We ran r2SCAN with HSE06 band edges on the Co_Zn defect in Sc2ZnO4 spinel (remark: further charges may be stable) and found that its full width at half maximum of the emission band at 300 K for electron capture at charge +1 is 0.67 eV.
When the KAs4O6N3 (11-20) surface (P6/mmm, No. 191) (top layer half a plane of O, then KAs4O2N3, from the bulk band edges) is calculated with DFT (r2SCAN), the ionization potential (IP) is 5.02 eV.
When the Mg_Tm defect in ZnTmCsTe3 (Cmcm, No. 63) is calculated with r2SCAN+rVV10 with HSE06 band edges (remark: further charges may be stable), the E_ZPL (electron capture, initial charge 0) is 1.83 eV, the structural relaxation energy after a defect of charge 0 captures an electron is 0.76 eV, the average phonon energy ⟨ħω⟩ for electron trapping at a defect of charge 0 is 14 meV, the lower bound on the Huang–Rhys factor S for electron capture in charge state 0 is 54.4, the classical barrier for nonradiative electron capture in the 0 charge state is 0.38 eV and the emission maximum assuming radiative electron capture by a center of charge 0 is 1.07 eV.
When a chemically disordered alloy of Mo(Se1−xSx)2 (x = 0.375) (P63/mmc, No. 194) is calculated with hybrid DFT (HSE06), the calculated electronic band gap is 1.43 eV.
When the W_Nb defect in R-niobium pentoxide is calculated with hybrid DFT (HSE06) (remark: further charges may be stable), the (+/0) donor level above the valence band is 3.31 eV and the (+/0) donor level below the conduction band is 0.50 eV.
We ran DFT (r2SCAN) on a chemically disordered alloy of GdAlxGa1−xO3 (x = 0.375) (Pnma, No. 62) and found that its mean separation between nearest-neighbor aluminum and oxygen atoms is 1.92 Å and its mean separation between nearest-neighbor gallium and oxygen atoms is 1.98 Å.
When the NbZrO4 (001) surface (C2/m, No. 12) (top layer O, then NbO2) is calculated with DFT (r2SCAN), the calculated surface gap is 0.00 eV.
We ran r2SCAN with HSE06 band edges on the B_Si defect in low cordierite Al4Mg2Si5O18 (Wyck. 4a, frac. coords. 0 0 0.25, most defect-favoring growth limit) (remark: further charges may be stable) and found that its defect formation energy of the 0 charge state for EF at the valence band edge is 1.76 eV and its defect formation energy of the -1 charge state for EF at the valence band edge is 4.58 eV.
When the (100) surface of TlGaTe2 (I4/mcm) (ending in Te over TlGa) is calculated with r2SCAN+rVV10, the mean of the two principal surface stresses (tension positive) is 0.3 N/m.
When the ordered ZnTe0.2Se0.8 (11-20) surface (R3m, No. 160) (top layer Zn5TeSe4, then Zn5TeSe4, from the bulk band edges) is calculated with hybrid DFT (HSE06), the ionization potential (IP) is 5.39 eV.
We ran hybrid DFT (HSE06) on Al on Si's site in SiO2 (C2221) (remark: further charges may be stable) and found that its (0/-) acceptor level above the valence band is 1.40 eV and its (0/-) acceptor level below the conduction band is 6.09 eV.
When the H_i defect in Ga2Ca3N4 (C2/c, No. 15) (in the growth regime where the defect forms most readily) is calculated with r2SCAN with HSE06 band edges, the defect formation energy of the +1 charge state for EF at the valence band edge is -0.54 eV and the defect formation energy of the -1 charge state for EF at the valence band edge is 3.42 eV.